| Crystal | Space group | Case | Theory | Remark | Result |
|---|---|---|---|---|---|
| KPrS2 | R-3m | - | TM | - | spin polarization ratio near the Fermi energy 100 %; maximum local spin moment 1.929 μ_B |
| cubic LaSm3N4 | Pm-3m | uniaxial strain ∥ [110]: -1.2% | PBEsol | - | spin polarization ratio near the Fermi energy 98.92 %; maximum local spin moment 5.079 μ_B; E(ε) − E(0) 1.409 meV atom⁻¹; uniaxial stress (+ tensile, − compressive) -2.339 GPa |
| orthorhombic VNb2WSe8 | Pmm2 | - | r2SCAN+D3(BJ) | doubtful | spin polarization ratio near the Fermi energy -18.19 % |
| MnFe3Pd3Ni | Pmm2 | +0.8% biaxial strain in the (001) plane | PBEsol | - | spin polarization ratio near the Fermi energy -54.42 %; maximum local spin moment 3.436 μ_B; E(ε) − E(0) 1.895 meV atom⁻¹; ⟨σ_∥⟩ (tension positive) 2.926 GPa |
| rhombohedral WFeCo4Al2 | R-3m | - | PBEsol | - | spin polarization ratio near the Fermi energy -24.43 %; maximum local spin moment 2.781 μ_B |
| tetragonal EuNiGa6 | P4/mmm | - | PBEsol | doubtful | spin polarization ratio near the Fermi energy 35.27 % |
| CrC | I41/amd | - | TASK | doubtful: the cell's symmetry or starting geometry may have kept it from a lower structure | spin polarization ratio near the Fermi energy 39.82 %; maximum local spin moment 1.820 μ_B |
| SrCaFeGeO6 | I-4m2 | - | PBEsol | doubtful | spin polarization ratio near the Fermi energy -39.79 % |